compound & system & functional & remark & result \\
\hline
2H-WSe$_{2}$ (P63/mmc) substitutionally doped with rhenium to 6.7×10²⁰ cm⁻³ (4.17% of the tungsten sites) & bulk layered crystal, periodic array of neutral dopants, at the undoped r2SCAN+rVV10 lattice, site symmetry mm2, no spin-orbit coupling & LAK on r2SCAN+rVV10 geometries & not checked against measurements; another form is close in energy, and other methods may prefer it & ratio of doped to pristine conduction band velocity where E$_{F}$ would lie with one electron per dopant, corrected for the array's zone folding 0.92; spectral weight of the unfolded conduction band at the hypothetical E$_{F}$ for n = N$_{dopant}$ 82 %; proportion of conduction-band wavefunction weight on Re sites at E$_{F}$ assuming one electron per dopant 11 %; CB weight on replaced host atom (undoped, at E$_{F}$ for n = N$_{dopant}$) 3.2 % \\
bilayer of α-In2Se3 (fourfold side down) on α-In2Se3 (fourfold side up) in AcBbA AbBcA stacking & at -1% biaxial strain, sites lettered from the bottom, anions in capitals & optB86b-vdW & not checked against measurements; a layer's own planes slip at some shifts, so it may keep its form only by symmetry; sensitive to the choice of valence shells & ΔE$_{stack}$ vs. AcBbA BcCaB 92.30 meV per unit cell; interlayer spacing d (between the facing atomic planes) 3.803 Å \\